Computed values

DFT-r2SCAN predicts that a neutral Mg-on-Cu antisite (site 2 of 2) in MgCu6Al in P-6m2 (24-atom cell) has a density of states N(E) averaged over approximately E_F ± 0.4 eV of 0.294 states/eV per atom.

DFT-PBEsol gives Ag_{Ni} in tetragonal BaNiSnGe2 in I4mm, #107 (1 of 5 replaced) a substitutional energy of 0.25 eV.

SevenNet-l3i5 (machine-learned potential) predicts that a (100) slab of orthorhombic SiSn in Pmna, #53 (6.3 Å slab, dangling bonds saturated with H) has an E_surf with the bulk solid and H2 molecules as reference states of 0.434 J m-2.

DFT-HSE06 gives Co_{Pt} in hexagonal PtAu3 in P-6m2, #187 (1 of 9 replaced) (remark: doubtful) a density of states N(E) averaged over approximately E_F ± 0.4 eV of 0.350 states/eV per atom.

r2SCAN+rVV10+SOC predicts that the (110) surface of CsAuC2 in P4/mmm (13.4 Å film) has an ionization potential (IP) of 4.31 eV.

DFT-HSE06 predicts that a (110) slab of tetragonal CsClF in I4/mmm, #139 (12.0 Å thick film) has a γ_surf of 0.09 J m-2.

rev-vdW-DF2 gives a two-dimensional crystal of rhombohedral InSbO3 in R-3, #148 (3 monolayers) a conduction-band effective mass of 2.61 m₀.

DFT (LDA) gives rhombohedral Ba6Os2N6O in R-3, #148 a density of states N(E) averaged over approximately E_F ± 0.4 eV of 0.699 states/eV per atom and a largest single-site spin moment (m_max) of 0.000 μB.

DFT-r2SCAN gives triclinic Tl3TiOF5 in P1, #1 a computed width of the largest electronic gap close to E_F of 3.775 eV and a computed energy gap between occupied and unoccupied states of 3.775 eV.

DFT-r2SCAN gives a (100) slab of tetragonal NbCuAl in I4mm, #107 (4.3 Å thick film) a density of states N(E) averaged over approximately E_F ± 0.2 eV of 0.511 states/eV per atom.

DFT-PBEsol gives neutral C_{i} in rhombohedral IrRh in R-3m, #166 (Rh-rich environment, 32 atoms per supercell) (remark: doubtful) an energy of formation of 1.64 eV.

DFT-PBEsol predicts that a (100) slab of monoclinic Sc5NO5 in C2/m, #12 (14.0 Å thick film) has a density of states N(E) averaged over approximately E_F ± 0.2 eV of 0.378 states/eV per atom.